Relaxed structures from a DFT study of Mn on Cd's site in Mg3CdTe4 (P-43m)

They can include metastable forms and reference structures, such as a clean host or a free molecule. Learned potentials proposed many of the starting structures, and made any amorphous part.

A periodic cell (Cd11Mg36MnTe48, net moment 5 μB), relaxed in r2SCAN+rVV10:
96
Lattice="6.4584 12.9167 6.4584 6.4584 6.4584 -12.9167 -6.4584 12.9167 -6.4584" pbc="T T T"
Mg 3.229 12.914 -16.143
Te 4.822 14.555 -14.55
Te 1.632 17.741 -14.559
Te 4.815 21.004 -14.558
Mg 3.238 9.677 -12.911
Mg 3.226 16.15 -12.917
Cd -0.001 19.373 -12.918
Mg 3.228 22.602 -12.919
Te 4.826 11.28 -11.281
Te 1.634 14.552 -11.281
Te -1.638 17.74 -11.279
Te 4.822 17.743 -11.281
Te 1.634 21.01 -11.281
Te 8.101 21.004 -11.271
Te 4.822 24.195 -11.28
Te 8.091 27.468 -11.278
Mg -0.004 9.687 -9.685
Mg 6.466 9.669 -9.707
Mg -3.247 12.912 -9.666
Mg 3.231 12.917 -9.688
Mg -0.002 16.145 -9.684
Mg 6.46 16.15 -9.685
Mg 3.228 19.376 -9.684
Mg 9.705 19.383 -9.666
Mg 6.46 22.603 -9.684
Mg 3.232 25.837 -9.689
Mg 6.45 29.08 -9.707
Te 4.826 8.091 -8.099
Te 1.638 11.279 -8.094
Te 8.09 11.271 -8.103
Te -1.639 14.55 -8.089
Te 4.825 14.553 -8.092
Te 1.633 17.74 -8.09
Te 8.098 17.743 -8.09
Te 4.82 21.014 -8.088
Te 1.638 24.2 -8.093
Te 8.098 24.192 -8.085
Te 4.828 27.478 -8.099
Te 11.32 20.968 -8.031
Mg 3.227 3.228 -6.457
Mg -3.24 9.697 -6.452
Mg 3.233 9.684 -6.459
Cd 0.002 12.915 -6.459
Cd 6.466 12.915 -6.462
Mg -3.243 16.133 -6.454
Mg 3.23 16.147 -6.456
Mg 9.703 16.16 -6.456
Cd 0 19.376 -6.451
Cd 6.457 19.376 -6.456
Cd 6.455 25.832 -6.459
Mg 3.226 22.608 -6.449
Te -4.87 14.504 -4.879
Te 11.327 17.788 -4.878
Te 1.635 8.092 -4.823
Te -1.637 11.285 -4.821
Te 4.825 11.283 -4.825
Te 1.636 14.552 -4.821
Te 8.101 14.559 -4.83
Te -1.643 17.734 -4.826
Te 4.821 17.743 -4.818
Te 1.628 21.02 -4.81
Te 8.094 21.009 -4.819
Te 4.815 24.206 -4.812
Mg 3.227 6.458 -3.224
Mg 0 9.69 -3.229
Mg 6.458 9.688 -3.227
Mg -3.248 12.923 -3.247
Mg 3.232 12.917 -3.228
Mg -0.004 16.144 -3.229
Mg 6.463 16.148 -3.231
Mg -3.228 19.375 -3.227
Mg 3.226 19.379 -3.223
Mg 9.704 19.369 -3.247
Mg 0.009 22.625 -3.204
Te 1.632 4.818 -1.632
Te 4.823 8.095 -1.63
Te 1.638 11.282 -1.633
Te 4.827 14.555 -1.634
Te 1.636 17.734 -1.633
Te 8.103 17.744 -1.641
Te -1.632 21.013 -1.632
Te 4.818 21.015 -1.625
Te 1.598 24.242 -1.573
Cd 0.001 6.46 0.001
Mg 3.234 9.693 0.008
Cd 0.001 12.92 0.001
Cd 6.461 12.918 0.003
Mg 3.232 16.144 0.007
Cd 0.001 19.372 0.001
Cd 6.459 19.37 0.001
Te 1.637 8.096 1.638
Te 4.828 11.287 1.647
Te 8.092 14.552 1.644
Te 4.829 17.733 1.646
Mg 6.449 16.126 3.252
Mn 6.458 12.916 6.454

A periodic cell (Cd5Mg18MnTe24, charge +1, net moment 4 μB), relaxed in HSE06:
48
Lattice="6.4584 -6.4584 6.4584 6.4584 -6.4584 -6.4584 6.4584 12.9167 0" pbc="T T T"
Te 8.067 -4.843 -4.961
Te 11.29 4.857 -4.963
Te 11.306 -1.619 -4.817
Te 8.063 1.621 -4.82
Mg 9.692 -6.492 -3.297
Mg 6.437 -3.225 -3.289
Mg 12.93 3.23 -3.294
Mg 9.676 6.495 -3.293
Mg 9.684 0.002 -3.236
Te 4.851 -4.848 -1.682
Te 11.234 -4.84 -1.674
Te 8.101 -1.683 -1.673
Te 11.272 1.684 -1.675
Te 8.136 4.839 -1.673
Te 14.52 4.848 -1.686
Te 14.503 -1.63 -1.609
Te 4.87 1.629 -1.604
Te 1.619 -1.619 -1.489
Te 17.748 1.624 -1.481
Cd 6.457 -6.459 0.006
Cd 12.871 -6.438 -0.006
Mg 3.305 -3.3 0.024
Mg 9.676 -3.254 0.009
Mg 16.077 -3.284 -0.036
Mn 0.001 -0.002 -0.001
Cd 6.512 -0.039 -0.001
Cd 12.862 0.038 -0.006
Mg 3.295 3.283 -0.034
Mg 9.696 3.253 0.008
Mg 16.062 3.306 0.036
Cd 6.504 6.434 -0.003
Te 11.267 -1.636 1.623
Te 8.105 1.637 1.625
Te 14.494 1.685 1.648
Te 11.231 -8.057 1.656
Te 8.083 -4.848 1.668
Te 4.872 -1.688 1.651
Te 11.291 4.846 1.668
Te 8.142 8.064 1.656
Mg 12.916 -3.213 3.225
Mg 9.687 0.001 3.221
Mg 6.453 3.213 3.224
Mg 9.684 -6.423 3.304
Mg 6.507 -3.246 3.296
Mg 12.87 3.244 3.297
Mg 9.69 6.42 3.301
Te 8.09 -1.605 4.854
Te 11.284 1.605 4.857

A periodic cell (Cd5Mg18MnTe24, net moment 5 μB), relaxed in HSE06:
48
Lattice="6.4584 -6.4584 6.4584 6.4584 -6.4584 -6.4584 6.4584 12.9167 0" pbc="T T T"
Te 8.045 -4.871 -4.881
Te 11.324 4.872 -4.88
Te 11.283 -1.638 -4.828
Te 8.085 1.64 -4.828
Mg 9.668 -6.462 -3.255
Mg 6.458 -3.242 -3.256
Mg 12.91 3.242 -3.255
Mg 9.701 6.464 -3.254
Mg 12.913 -3.233 -3.229
Mg 9.684 0.001 -3.239
Te 11.259 -4.827 -1.651
Te 8.094 -1.648 -1.651
Te 8.113 4.826 -1.651
Te 11.319 -11.321 -1.574
Te 4.825 -4.82 -1.64
Te 1.594 -1.594 -1.575
Te 14.541 -1.632 -1.627
Te 4.832 1.632 -1.624
Te 11.276 1.648 -1.65
Te 14.546 4.82 -1.641
Cd 6.458 -6.459 0
Cd 12.895 -6.451 -0.005
Mg 3.229 -3.23 0
Mg 9.679 -3.234 0.005
Mg 16.148 -3.222 0.003
Cd 6.466 -0.023 -0.001
Cd 12.907 0.021 -0.003
Mg 3.222 3.223 0.002
Mg 9.692 3.235 0.006
Mg 16.141 3.23 0.001
Cd 6.478 6.448 -0.002
Te 11.267 -8.084 1.642
Te 8.087 -4.83 1.646
Te 4.831 -1.65 1.646
Te 11.279 -1.63 1.629
Te 8.091 1.633 1.631
Te 14.537 1.652 1.647
Te 11.284 4.831 1.646
Te 8.105 8.085 1.643
Mg 12.914 -3.224 3.23
Mg 9.688 0.003 3.23
Mg 9.674 -6.46 3.257
Mg 6.456 -3.244 3.257
Mg 12.915 3.247 3.259
Mg 9.698 6.462 3.257
Te 8.091 -1.626 4.831
Te 11.285 1.629 4.835
Mn 12.914 6.458 6.452

A periodic cell (Cd5Mg18MnTe24, charge +3, net moment 2 μB), relaxed in HSE06:
48
Lattice="6.4584 -6.4584 6.4584 6.4584 -6.4584 -6.4584 6.4584 12.9167 0" pbc="T T T"
Mn 12.907 6.459 -6.444
Te 8.068 -4.891 -4.946
Te 11.287 4.904 -4.94
Te 11.292 -1.645 -4.827
Te 8.077 1.644 -4.826
Mg 6.411 -3.22 -3.26
Mg 9.688 0.001 -3.276
Mg 12.951 3.224 -3.264
Mg 9.713 -6.498 -3.235
Mg 9.657 6.505 -3.229
Te 11.252 -4.821 -1.651
Te 8.11 -1.666 -1.688
Te 11.271 1.66 -1.688
Te 8.123 4.821 -1.651
Te 14.539 4.827 -1.658
Te 4.834 -4.825 -1.649
Te 14.498 -1.616 -1.612
Te 4.879 1.614 -1.61
Te 1.609 -1.553 -1.516
Te 17.747 1.565 -1.517
Mg 3.29 3.259 -0.055
Cd 6.46 -6.459 -0.017
Cd 12.886 -6.424 -0.009
Mg 3.28 -3.258 0.036
Mg 16.084 -3.259 -0.049
Mg 9.686 -3.221 -0.01
Cd 6.51 -0.043 -0.01
Cd 12.862 0.037 -0.008
Mg 9.691 3.217 -0.019
Mg 16.088 3.266 0.043
Cd 6.494 6.416 -0.008
Te 11.254 -8.063 1.643
Te 8.086 -4.835 1.636
Te 11.262 -1.624 1.649
Te 8.116 1.627 1.647
Te 11.285 4.833 1.634
Te 8.116 8.072 1.64
Te 4.874 -1.667 1.672
Te 14.494 1.67 1.674
Mg 9.703 -6.401 3.247
Mg 12.924 -3.217 3.219
Mg 6.448 3.216 3.215
Mg 9.669 6.4 3.239
Mg 6.529 -3.245 3.278
Mg 9.687 -0.001 3.26
Mg 12.838 3.243 3.281
Te 8.082 -1.614 4.873
Te 11.29 1.612 4.88

A periodic cell (Cd5Mg18MnTe24, charge -1, net moment 4 μB), relaxed in HSE06:
48
Lattice="6.4584 -6.4584 6.4584 6.4584 -6.4584 -6.4584 6.4584 12.9167 0" pbc="T T T"
Te 8.03 -4.858 -4.858
Te 11.344 4.859 -4.857
Te 11.269 -1.651 -4.822
Te 8.099 1.654 -4.824
Mg 9.656 -6.458 -3.261
Mg 9.713 6.455 -3.263
Mg 6.439 -3.248 -3.244
Mg 12.907 -3.23 -3.227
Mg 9.686 0.004 -3.236
Mg 6.461 3.23 -3.228
Mg 12.934 3.247 -3.245
Te 11.26 -4.826 -1.659
Te 8.091 -1.645 -1.655
Te 11.285 1.648 -1.651
Te 8.112 4.821 -1.665
Te 8.118 -8.118 -1.637
Te 14.544 -1.63 -1.626
Te 4.826 1.63 -1.627
Te 11.252 8.116 -1.635
Cd 12.897 -6.461 0.006
Mg 3.196 -3.197 -0.011
Mg 9.684 -3.23 -0.003
Mg 16.165 -3.199 0.019
Cd 6.462 -0.017 -0.002
Cd 12.909 0.013 0.001
Mg 3.206 3.201 0.017
Mg 9.688 3.234 -0.001
Mg 16.171 3.195 -0.015
Cd 6.478 6.455 0.004
Cd 12.912 6.454 -0.013
Mn 6.458 12.914 0.001
Te 8.104 -4.814 1.647
Te 4.821 -1.639 1.635
Te 11.274 -1.632 1.638
Te 8.091 1.636 1.634
Te 14.546 1.642 1.636
Te 11.258 -8.102 1.652
Te 11.261 4.82 1.655
Te 8.113 8.098 1.655
Mg 6.461 -3.238 3.238
Mg 9.684 0.006 3.238
Mg 12.91 3.245 3.241
Mg 9.667 -6.471 3.254
Mg 9.705 6.479 3.267
Te 8.097 -1.642 4.824
Te 11.276 1.645 4.827
Te 4.894 -4.863 4.865
Te 14.488 4.867 4.858

A periodic cell (Cd5Mg18MnTe24, charge -3), relaxed in HSE06:
48
Lattice="6.4584 -6.4584 6.4584 6.4584 -6.4584 -6.4584 6.4584 12.9167 0" pbc="T T T"
Te 7.896 -4.982 -4.985
Te 11.231 -1.698 -4.826
Te 8.112 1.677 -4.828
Te 11.393 4.808 -4.82
Mg 9.593 -6.425 -3.333
Mg 6.462 -3.309 -3.307
Mg 9.685 -0.002 -3.254
Mg 9.742 6.445 -3.291
Mg 6.456 3.216 -3.233
Mg 12.974 3.218 -3.218
Te 8.183 -8.161 -1.653
Te 11.239 -4.828 -1.709
Te 4.747 -4.746 -1.664
Te 8.087 -1.663 -1.695
Te 4.809 1.625 -1.653
Te 8.123 4.803 -1.71
Te 14.561 -1.626 -1.636
Te 11.284 1.625 -1.649
Mg 16.25 3.123 -0.069
Cd 12.9 6.443 -0.064
Mg 9.567 9.793 -0.079
Cd 12.873 -6.501 0.017
Mg 9.673 -3.252 -0.029
Mg 16.201 -3.183 0.019
Cd 6.438 -0.036 -0.032
Cd 12.926 0 0.017
Mg 3.137 3.128 0.044
Mg 9.689 3.24 -0.015
Cd 6.486 6.475 0.017
Mn 19.183 -0.065 0.081
Te 8.109 -4.807 1.639
Te 11.257 -1.654 1.629
Te 4.79 -1.643 1.611
Te 8.083 1.625 1.605
Te 14.565 1.656 1.631
Te 11.208 -8.145 1.697
Te 11.257 4.791 1.664
Te 8.175 8.117 1.691
Mg 6.438 -3.243 3.21
Mg 9.677 0.001 3.231
Mg 6.446 3.226 3.222
Mg 9.587 -6.52 3.298
Mg 12.964 3.301 3.279
Mg 9.779 6.51 3.304
Te 8.107 -1.672 4.79
Te 11.269 1.67 4.78
Te 5.047 -4.927 4.89
Te 14.328 5.017 4.973

A periodic cell (Cd5Mg18MnTe24, charge -3, net moment 4 μB), relaxed in HSE06:
48
Lattice="6.4584 -6.4584 6.4584 6.4584 -6.4584 -6.4584 6.4584 12.9167 0" pbc="T T T"
Mn 12.853 6.423 -6.417
Te 7.994 -4.906 -4.893
Te 11.229 -1.698 -4.814
Te 8.102 1.662 -4.819
Te 11.315 4.829 -4.846
Mg 9.652 -6.435 -3.299
Mg 6.453 -3.266 -3.278
Mg 9.683 -0.005 -3.256
Mg 9.706 6.436 -3.266
Mg 12.935 3.231 -3.243
Te 8.155 -8.146 -1.697
Te 11.253 -4.801 -1.694
Te 8.087 -1.646 -1.668
Te 14.558 -1.639 -1.651
Te 8.108 4.776 -1.69
Te 11.212 8.158 -1.693
Te 4.8 1.62 -1.639
Te 11.289 1.613 -1.646
Mg 9.729 -9.727 -0.039
Cd 12.878 -6.507 -0.001
Mg 9.684 -3.238 -0.017
Mg 16.173 -3.209 0.004
Cd 6.445 -0.025 -0.024
Cd 12.936 -0.013 0.006
Mg 3.163 3.163 0.023
Mg 9.681 3.216 -0.011
Cd 12.9 6.448 -0.038
Cd 6.468 6.476 0.012
Mg 9.629 9.737 -0.044
Te 4.816 -1.647 1.616
Te 11.274 -1.64 1.63
Te 8.075 1.621 1.617
Te 14.555 1.642 1.624
Te 11.209 -8.131 1.695
Te 8.12 -4.781 1.663
Te 11.238 4.763 1.667
Te 8.155 8.125 1.689
Mg 6.442 -3.254 3.231
Mg 12.908 -3.25 3.225
Mg 9.678 0.002 3.228
Mg 6.448 3.231 3.217
Mg 12.935 3.256 3.245
Mg 9.61 -6.497 3.278
Mg 9.745 6.48 3.264
Te 8.115 -1.682 4.777
Te 11.252 1.67 4.772
Te 4.905 -4.879 4.881
Te 14.433 4.891 4.902

A periodic cell (Cd5Mg18MnTe24, charge +2, net moment 3 μB), relaxed in HSE06:
48
Lattice="6.4584 -6.4584 6.4584 6.4584 -6.4584 -6.4584 6.4584 12.9167 0" pbc="T T T"
Te 8.055 -4.901 -4.936
Te 11.297 4.922 -4.939
Te 11.279 -1.65 -4.824
Te 8.088 1.651 -4.826
Mg 9.725 -6.517 -3.252
Mg 6.416 -3.232 -3.279
Mg 9.683 0.001 -3.251
Mg 12.946 3.237 -3.283
Mg 9.639 6.522 -3.246
Te 4.844 -4.84 -1.661
Te 11.242 -4.83 -1.66
Te 8.1 -1.684 -1.683
Te 11.273 1.683 -1.686
Te 8.126 4.828 -1.656
Te 14.525 4.84 -1.667
Te 14.487 -1.612 -1.616
Te 4.885 1.608 -1.61
Te 1.639 -1.586 -1.496
Te 17.731 1.589 -1.482
Mg 16.08 -3.246 -0.063
Mg 3.291 3.246 -0.064
Cd 6.458 -6.458 0
Cd 12.891 -6.418 -0.01
Mg 3.304 -3.291 0.034
Mg 9.681 -3.234 0.006
Cd 6.52 -0.053 0.008
Cd 12.855 0.049 0.002
Mg 9.693 3.234 0.005
Mg 16.064 3.295 0.043
Cd 6.485 6.414 -0.002
Te 11.258 -8.066 1.632
Te 11.267 -1.627 1.635
Te 8.108 1.629 1.637
Te 8.116 8.074 1.637
Te 8.088 -4.851 1.66
Te 4.878 -1.694 1.662
Te 14.487 1.69 1.657
Te 11.285 4.85 1.661
Mg 12.915 -3.211 3.225
Mg 9.689 0.002 3.239
Mg 6.453 3.211 3.222
Mg 9.722 -6.419 3.257
Mg 6.52 -3.257 3.287
Mg 12.86 3.254 3.285
Mg 9.654 6.415 3.26
Te 8.087 -1.617 4.864
Te 11.291 1.621 4.871
Mn 12.921 6.452 6.414

A periodic cell (Cd5Mg18MnTe24, charge +3, net moment 4 μB), relaxed in HSE06 with forces of up to 0.14 eV/Å left:
48
Lattice="6.4584 -6.4584 6.4584 6.4584 -6.4584 -6.4584 6.4584 12.9167 0" pbc="T T T"
Te 8.064 -4.95 -4.955
Te 11.292 4.969 -4.954
Te 11.279 -1.655 -4.83
Te 8.086 1.661 -4.83
Mg 6.403 -3.259 -3.294
Mg 9.683 -0.002 -3.253
Mg 12.959 3.259 -3.3
Mg 9.737 -6.532 -3.24
Mg 6.464 3.257 -3.224
Mg 9.632 6.536 -3.23
Te 4.847 -4.841 -1.655
Te 11.23 -4.822 -1.657
Te 8.095 -1.7 -1.706
Te 11.276 1.701 -1.707
Te 8.138 4.825 -1.653
Te 14.526 4.839 -1.664
Te 14.472 -1.602 -1.618
Te 4.902 1.602 -1.616
Te 1.664 -1.547 -1.483
Te 17.707 1.551 -1.469
Mg 16.079 -3.233 -0.067
Mg 3.295 3.234 -0.071
Cd 6.459 -6.46 0.007
Cd 12.891 -6.407 -0.005
Mg 3.323 -3.284 0.029
Mg 9.665 -3.237 0.021
Cd 6.529 -0.065 -0.003
Cd 12.846 0.058 -0.004
Mg 9.706 3.235 0.019
Mg 16.046 3.287 0.037
Cd 6.487 6.404 -0.002
Te 11.253 -8.077 1.629
Te 11.264 -1.612 1.634
Te 8.104 1.617 1.634
Te 8.121 8.084 1.631
Te 8.086 -4.854 1.655
Te 4.897 -1.704 1.682
Te 14.47 1.7 1.681
Te 11.286 4.853 1.655
Mg 9.734 -6.399 3.234
Mg 6.452 3.207 3.231
Mg 9.645 6.398 3.236
Mg 6.534 -3.283 3.297
Mg 9.684 -0.001 3.268
Mg 12.839 3.278 3.296
Te 8.075 -1.622 4.877
Te 11.296 1.624 4.881
Mn 12.918 6.453 6.405

A periodic cell (Cd5Mg18MnTe24, charge -3, net moment 4 μB), relaxed in HSE06:
48
Lattice="6.4584 -6.4584 6.4584 6.4584 -6.4584 -6.4584 6.4584 12.9167 0" pbc="T T T"
Mn 12.915 6.457 -6.442
Te 8.025 -4.882 -4.878
Te 11.345 4.885 -4.876
Te 11.239 -1.683 -4.805
Te 8.123 1.695 -4.803
Mg 9.659 -6.435 -3.274
Mg 6.459 -3.261 -3.261
Mg 12.911 3.265 -3.26
Mg 9.713 6.445 -3.275
Mg 12.906 -3.231 -3.232
Mg 9.686 0.01 -3.243
Te 8.146 -8.142 -1.679
Te 4.774 -4.773 -1.669
Te 11.259 -4.802 -1.671
Te 8.097 -1.641 -1.665
Te 14.558 -1.641 -1.651
Te 11.287 1.643 -1.653
Te 8.116 4.798 -1.684
Te 11.359 -11.341 -1.552
Te 4.819 1.633 -1.639
Te 8.011 11.341 -1.557
Cd 12.909 -6.493 0.025
Mg 3.189 -3.187 -0.018
Mg 9.682 -3.23 -0.006
Mg 16.189 -3.181 0.018
Cd 6.452 -0.017 -0.001
Cd 12.931 -0.004 0.001
Mg 3.183 3.183 0.016
Mg 9.688 3.232 -0.008
Mg 16.18 3.191 -0.019
Cd 12.918 6.449 -0.026
Cd 6.482 6.477 0.024
Te 4.818 -1.65 1.642
Te 11.27 -1.634 1.638
Te 8.094 1.638 1.632
Te 14.547 1.657 1.64
Te 11.219 -8.129 1.7
Te 8.11 -4.783 1.663
Te 11.249 4.79 1.667
Te 8.145 8.134 1.698
Mg 12.911 -3.227 3.231
Mg 9.685 0.005 3.24
Mg 9.629 -6.483 3.277
Mg 6.43 -3.263 3.256
Mg 12.931 3.266 3.257
Mg 9.736 6.491 3.277
Te 8.114 -1.673 4.783
Te 11.264 1.668 4.798

A periodic cell (Cd5Mg18MnTe24, charge +3, net moment 2 μB), relaxed in DD-RSH-CAM:
48
Lattice="6.4584 -6.4584 6.4584 6.4584 -6.4584 -6.4584 6.4584 12.9167 0" pbc="T T T"
Mn 12.907 6.457 -6.448
Te 8.113 -4.854 -4.897
Te 11.239 4.869 -4.891
Te 11.292 -1.646 -4.821
Te 8.078 1.646 -4.82
Mg 6.404 -3.214 -3.251
Mg 9.689 0.002 -3.281
Mg 12.955 3.218 -3.256
Mg 9.723 -6.496 -3.224
Mg 9.648 6.502 -3.217
Te 4.831 -4.825 -1.652
Te 11.256 -4.815 -1.652
Te 8.12 -1.667 -1.692
Te 11.263 1.661 -1.691
Te 8.119 4.815 -1.65
Te 14.54 4.826 -1.663
Te 1.658 -1.593 -1.56
Te 14.5 -1.625 -1.619
Te 4.877 1.622 -1.618
Te 17.696 1.606 -1.563
Mg 3.296 3.264 -0.052
Cd 6.46 -6.459 -0.019
Cd 12.887 -6.425 -0.01
Mg 3.287 -3.265 0.033
Mg 16.079 -3.265 -0.046
Mg 9.689 -3.224 -0.012
Cd 6.506 -0.04 -0.01
Cd 12.865 0.034 -0.01
Mg 9.69 3.22 -0.024
Mg 16.081 3.273 0.042
Cd 6.492 6.416 -0.008
Te 11.253 -8.067 1.643
Te 8.092 -4.83 1.638
Te 11.279 4.828 1.636
Te 8.116 8.078 1.642
Te 4.87 -1.671 1.676
Te 11.255 -1.63 1.654
Te 8.126 1.635 1.651
Te 14.498 1.673 1.68
Mg 9.711 -6.4 3.239
Mg 12.926 -3.215 3.22
Mg 6.445 3.216 3.215
Mg 9.66 6.396 3.23
Mg 6.532 -3.239 3.272
Mg 9.688 -0.001 3.26
Mg 12.835 3.236 3.275
Te 8.091 -1.617 4.868
Te 11.283 1.616 4.877

A periodic cell (Cd5Mg18MnTe24, charge +2, net moment 3 μB), relaxed in DD-RSH-CAM:
48
Lattice="6.4584 -6.4584 6.4584 6.4584 -6.4584 -6.4584 6.4584 12.9167 0" pbc="T T T"
Te 8.078 -4.821 -4.888
Te 11.242 4.868 -4.909
Te 11.291 -1.623 -4.803
Te 8.073 1.635 -4.813
Mg 9.686 -6.467 -3.265
Mg 6.455 -3.23 -3.262
Mg 12.918 3.251 -3.282
Mg 9.666 6.494 -3.253
Mg 9.675 0.001 -3.241
Mg 6.457 3.241 -3.224
Te 4.841 -4.834 -1.662
Te 11.251 -4.833 -1.654
Te 11.267 1.679 -1.671
Te 14.529 4.84 -1.67
Te 8.098 -1.665 -1.647
Te 1.633 -1.631 -1.574
Te 14.504 -1.638 -1.622
Te 4.851 1.624 -1.606
Te 17.708 1.627 -1.564
Te 8.117 4.838 -1.646
Cd 12.895 -6.449 -0.018
Mg 3.28 -3.266 -0.013
Mg 16.092 -3.26 -0.04
Mg 9.68 -3.247 -0.008
Mn 0.042 -0.015 -0.018
Cd 6.507 -0.018 0
Cd 12.872 0.023 -0.018
Mg 3.278 3.25 -0.016
Mg 9.688 3.245 -0.007
Mg 16.082 3.284 0.022
Cd 6.472 6.442 -0.006
Cd 12.91 6.461 -0.004
Te 11.263 -8.087 1.645
Te 11.265 -1.641 1.64
Te 14.512 1.661 1.64
Te 8.102 -4.849 1.668
Te 4.843 -1.685 1.679
Te 8.111 1.641 1.657
Te 11.286 4.831 1.668
Te 8.123 8.101 1.652
Mg 9.697 0 3.235
Mg 6.444 3.216 3.223
Mg 9.71 -6.454 3.267
Mg 6.535 -3.242 3.277
Mg 12.898 3.231 3.265
Mg 9.661 6.404 3.257
Te 11.283 1.63 4.85
Te 8.112 -1.623 4.854

A periodic cell (Cd5Mg18MnTe24, charge +1, net moment 4 μB), relaxed in DD-RSH-CAM:
48
Lattice="6.4584 -6.4584 6.4584 6.4584 -6.4584 -6.4584 6.4584 12.9167 0" pbc="T T T"
Te 8.098 -4.809 -4.913
Te 11.256 4.827 -4.916
Te 11.304 -1.62 -4.811
Te 8.064 1.622 -4.814
Mg 9.703 -6.492 -3.286
Mg 6.436 -3.213 -3.277
Mg 12.929 3.219 -3.283
Mg 9.664 6.495 -3.281
Mg 9.684 0.002 -3.237
Te 4.849 -4.846 -1.687
Te 11.236 -4.832 -1.673
Te 8.109 -1.681 -1.672
Te 11.264 1.683 -1.674
Te 8.134 4.831 -1.672
Te 14.522 4.847 -1.692
Te 14.503 -1.638 -1.612
Te 4.869 1.637 -1.608
Te 1.654 -1.651 -1.54
Te 17.713 1.657 -1.53
Cd 6.457 -6.459 0.006
Cd 12.874 -6.438 -0.006
Mg 3.309 -3.305 0.021
Mg 9.677 -3.252 0.009
Mg 16.072 -3.289 -0.033
Mn 0.004 -0.004 -0.002
Cd 6.514 -0.035 -0.002
Cd 12.86 0.034 -0.006
Mg 3.302 3.288 -0.031
Mg 9.694 3.251 0.008
Mg 16.057 3.311 0.036
Cd 6.5 6.433 -0.004
Te 11.263 -1.641 1.627
Te 8.11 1.643 1.63
Te 14.498 1.685 1.648
Te 11.231 -8.061 1.655
Te 8.089 -4.844 1.669
Te 4.867 -1.689 1.651
Te 11.286 4.841 1.669
Te 8.143 8.069 1.656
Mg 12.916 -3.213 3.223
Mg 9.688 0 3.219
Mg 6.452 3.213 3.221
Mg 9.696 -6.418 3.294
Mg 6.514 -3.236 3.287
Mg 12.866 3.233 3.288
Mg 9.679 6.412 3.291
Te 8.098 -1.607 4.851
Te 11.277 1.606 4.854

A periodic cell (Cd5Mg18MnTe24, net moment 5 μB), relaxed in DD-RSH-CAM:
48
Lattice="6.4584 -6.4584 6.4584 6.4584 -6.4584 -6.4584 6.4584 12.9167 0" pbc="T T T"
Te 8.08 -4.835 -4.843
Te 11.28 -1.638 -4.823
Te 8.088 1.639 -4.824
Te 11.289 4.837 -4.843
Mg 9.68 -6.46 -3.242
Mg 6.457 -3.232 -3.242
Mg 9.684 0.002 -3.237
Mg 12.911 3.233 -3.242
Mg 9.69 6.463 -3.241
Te 4.82 -4.819 -1.641
Te 11.266 -4.819 -1.646
Te 1.626 -1.624 -1.613
Te 8.099 -1.646 -1.649
Te 14.543 -1.638 -1.633
Te 4.829 1.638 -1.631
Te 11.272 1.645 -1.647
Te 17.745 1.626 -1.612
Te 8.105 4.819 -1.647
Te 14.551 4.819 -1.643
Cd 6.458 -6.459 0.001
Cd 12.903 -6.452 -0.005
Mg 3.232 -3.234 0.004
Mg 9.683 -3.231 0.002
Mg 16.14 -3.229 0.001
Cd 6.467 -0.014 -0.002
Cd 12.907 0.012 -0.004
Mg 3.23 3.23 0.001
Mg 9.688 3.231 0.003
Mg 16.138 3.235 0.004
Cd 6.471 6.449 -0.003
Te 11.27 -8.088 1.642
Te 8.095 -4.821 1.644
Te 4.827 -1.646 1.643
Te 11.275 -1.634 1.635
Te 8.096 1.637 1.636
Te 14.543 1.648 1.643
Te 11.276 4.823 1.644
Te 8.1 8.09 1.643
Mg 9.684 -6.455 3.244
Mg 6.459 -3.234 3.245
Mg 12.914 -3.226 3.227
Mg 9.687 0.003 3.231
Mg 6.455 3.227 3.227
Mg 12.912 3.236 3.246
Mg 9.688 6.458 3.244
Te 8.096 -1.632 4.827
Te 11.278 1.633 4.83
Mn 12.914 6.458 6.457

A periodic cell (Cd5Mg18MnTe24, charge -1, net moment 4 μB), relaxed in DD-RSH-CAM:
48
Lattice="6.4584 -6.4584 6.4584 6.4584 -6.4584 -6.4584 6.4584 12.9167 0" pbc="T T T"
Mn 6.46 -6.46 -6.454
Te 8.068 -4.838 -4.834
Te 11.263 -1.661 -4.808
Te 8.103 1.665 -4.809
Te 11.306 4.837 -4.834
Mg 9.684 -6.466 -3.239
Mg 6.441 -3.229 -3.231
Mg 9.686 0.004 -3.239
Mg 12.932 3.227 -3.231
Mg 9.687 6.464 -3.242
Te 4.79 -4.79 -1.661
Te 11.258 -4.8 -1.664
Te 8.106 -1.647 -1.659
Te 11.27 1.65 -1.653
Te 8.115 4.795 -1.673
Te 14.58 4.789 -1.663
Te 14.543 -1.634 -1.629
Te 4.827 1.634 -1.629
Cd 12.901 -6.454 0.002
Mg 9.688 -3.223 0.004
Mg 16.147 -3.221 0.001
Cd 6.47 -0.015 -0.002
Cd 12.901 0.009 0.001
Mg 3.223 3.222 0
Mg 9.683 3.228 0.005
Mg 16.152 3.219 -0.005
Cd 6.477 6.448 0
Cd 12.913 6.454 -0.004
Mg 9.674 9.696 -0.002
Te 4.817 -1.646 1.637
Te 11.27 -1.633 1.645
Te 8.095 1.638 1.64
Te 14.55 1.649 1.637
Te 11.254 -8.109 1.661
Te 8.114 -4.795 1.659
Te 11.249 4.801 1.666
Te 8.116 8.108 1.664
Mg 9.682 -6.45 3.239
Mg 6.473 -3.223 3.23
Mg 12.912 -3.228 3.227
Mg 9.684 0.006 3.234
Mg 6.455 3.229 3.227
Mg 12.897 3.23 3.233
Mg 9.688 6.459 3.25
Te 4.859 -4.839 4.842
Te 8.103 -1.644 4.816
Te 11.271 1.647 4.819
Te 14.522 4.841 4.836
